Within EV93, the (010) surface of Rh3Zn2Al (Cmmm) (18.9 Å film) is found to have a density of states within about 0.2 eV of the Fermi level of 0.404 states/eV per atom. The (010) surface of RuRh2Pt6 (C2/m) (7.7 Å film) was studied in r2SCAN, where its density of states within about 0.2 eV of the Fermi level equals 1.512 states/eV per atom. A thin film exposing the (110) face of ZrPd2In (ca. 9 Å thick, outermost indium exchanged for tin) was studied in HSE06, where its density of states within about 0.2 eV of the Fermi level equals 0.574 states/eV per atom. A (10-11)-oriented surface of ε-Fe3Ge (15.1-Å-thick slab) was studied in WC, where its density of states within about 0.2 eV of the Fermi level equals 0.882 states/eV per atom, its spin polarisation near the Fermi level equals -15.22 % and its largest spin moment on one atom equals 2.343 μB. Within r2SCAN+SOC, the (100) surface of CaPtCuGa2 (I-4m2) (8.2 Å film) is found to have a density of states within about 0.2 eV of the Fermi level of 0.388 states/eV per atom. Within r2SCAN+rVV10, a (10-10)-oriented surface of Sc6MnAs2 (P-62m) (12.5-Å-thick slab) is found to have a density of states within about 0.2 eV of the Fermi level of 0.797 states/eV per atom. The (100) surface of Nb2WMo8 (C2/m) (7.8 Å film) was studied in PBEsol, where its density of states within about 0.2 eV of the Fermi level equals 0.979 states/eV per atom. Within HSE06, a (001)-oriented surface of CrRh2Te4 (C2/m) (11.8-Å-thick slab) is found to have a density of states within about 0.2 eV of the Fermi level of 0.335 states/eV per atom, a spin polarisation near the Fermi level of 28.78 % and a largest spin moment on one atom of 3.437 μB.